{"compound": "BaCrNb₄O₈", "space_group": "P4/m", "method": "DFT-r2SCAN", "shear modulus [GPa]": 98, "Young's modulus [GPa]": 251}
{"compound": "Rb₂PdCr₂Te₄", "space_group": "P4₂/nnm", "method": "r2SCAN+rVV10", "shear modulus [GPa]": 11, "Young's modulus [GPa]": 29}
{"compound": "LiFeAsO₄", "space_group": "C222₁", "method": "r2SCAN+U", "shear modulus [GPa]": 17, "Young's modulus [GPa]": 46}
{"compound": "ZnGa₂SnN₄", "space_group": "Pmn2₁", "method": "DFT-r2SCAN", "shear modulus [GPa]": 90, "Young's modulus [GPa]": 229}
{"compound": "MnS₂", "space_group": "I-42d", "method": "r2SCAN+rVV10", "shear modulus [GPa]": 8, "Young's modulus [GPa]": 22}
{"compound": "Mg₂Fe₆Ni₆As₇", "space_group": "P-6", "method": "DFT-r2SCAN", "shear modulus [GPa]": 34, "Young's modulus [GPa]": 94}
{"compound": "K₁₂Ti₁₃Te₂₆", "space_group": "R-3", "method": "DFT-PBEsol", "shear modulus [GPa]": 18, "Young's modulus [GPa]": 46}
{"compound": "CuFeRh₂O₅", "space_group": "P-6m2", "method": "r2SCAN+U", "shear modulus [GPa]": 57, "Young's modulus [GPa]": 157}
{"compound": "AgCu₂AsS₄", "space_group": "Pmn2₁", "method": "r2SCAN+rVV10", "shear modulus [GPa]": 26, "Young's modulus [GPa]": 70}
{"compound": "Ni2Fe6O9(TeO3)2", "space_group": "R32", "method": "r2SCAN+U+rVV10", "shear modulus [GPa]": 45, "Young's modulus [GPa]": 112}
{"compound": "La2TcC2", "space_group": "Pnma", "method": "DFT-r2SCAN", "shear modulus [GPa]": 45, "Young's modulus [GPa]": 115}
{"compound": "CeY₂Fe₉", "space_group": "R-3m", "method": "DFT-r2SCAN", "shear modulus [GPa]": 43, "Young's modulus [GPa]": 114}
{"compound": "YTi4N6", "space_group": "Cmcm", "method": "DFT-r2SCAN", "shear modulus [GPa]": 159, "Young's modulus [GPa]": 391}
{"compound": "PbSe₂", "space_group": "Pa-3", "method": "r2SCAN+rVV10", "shear modulus [GPa]": 8, "Young's modulus [GPa]": 22}
{"compound": "MoMnC", "space_group": "Fdd2", "method": "DFT-PBEsol", "shear modulus [GPa]": 128, "Young's modulus [GPa]": 320}
{"compound": "wurtzite AlP", "method": "r2SCAN+rVV10", "shear modulus [GPa]": 50, "Young's modulus [GPa]": 126}
{"compound": "Li₂Co₂Rh₂Ga₅", "space_group": "Cmcm", "method": "DFT-PBEsol", "shear modulus [GPa]": 50, "Young's modulus [GPa]": 133}
{"compound": "V-phase Sc₂AlSi₂", "method": "DFT-r2SCAN", "shear modulus [GPa]": 80.3, "Young's modulus [GPa]": 193}
{"compound": "LiFe(SO₄)F", "space_group": "P2₁/c", "method": "r2SCAN+U", "shear modulus [GPa]": 23, "Young's modulus [GPa]": 61}
{"compound": "Mn₂Co₂Si", "space_group": "R-3m", "method": "DFT-r2SCAN", "shear modulus [GPa]": 85, "Young's modulus [GPa]": 216}
{"compound": "FeWCl₆", "space_group": "Cm", "method": "r2SCAN+U+rVV10", "shear modulus [GPa]": 7, "Young's modulus [GPa]": 19}
{"compound": "ScCuGe", "space_group": "F-43m", "method": "DFT-r2SCAN", "shear modulus [GPa]": 65, "Young's modulus [GPa]": 162}
{"compound": "Hf₃P₄", "space_group": "I-43d", "method": "DFT-r2SCAN", "shear modulus [GPa]": 81, "Young's modulus [GPa]": 204}
{"compound": "NaCa₂Se", "space_group": "P4/nmm", "method": "DFT-r2SCAN", "shear modulus [GPa]": 15, "Young's modulus [GPa]": 35}
{"compound": "beta-FeB", "space_group": "Pnma", "method": "DFT-r2SCAN", "shear modulus [GPa]": 165, "Young's modulus [GPa]": 402, "experimental value": "Young's modulus 343.23 GPa (293 K)"}
{"compound": "Y₂O₂(CN₂)", "space_group": "Fmmm", "method": "DFT-r2SCAN", "shear modulus [GPa]": 22, "Young's modulus [GPa]": 63}
{"compound": "CrTiSe₂", "space_group": "P-3m1", "method": "DFT-r2SCAN", "shear modulus [GPa]": 38, "Young's modulus [GPa]": 97}
{"compound": "In₈SbAs₇", "space_group": "F-43m", "method": "r2SCAN+rVV10", "shear modulus [GPa]": 27, "Young's modulus [GPa]": 71}
{"compound": "MnF₃", "space_group": "P6/m", "method": "r2SCAN+U+rVV10", "shear modulus [GPa]": 35, "Young's modulus [GPa]": 91}
{"compound": "K2SrTc2O5F2", "space_group": "P21/m", "method": "DFT-r2SCAN", "shear modulus [GPa]": 28, "Young's modulus [GPa]": 72}
{"compound": "Cu₅Co₁₃O₂₄", "space_group": "C2", "method": "r2SCAN+U", "shear modulus [GPa]": 88, "Young's modulus [GPa]": 231}
{"compound": "Mn2C", "space_group": "Pnnm", "method": "DFT-PBEsol", "shear modulus [GPa]": 109, "Young's modulus [GPa]": 282}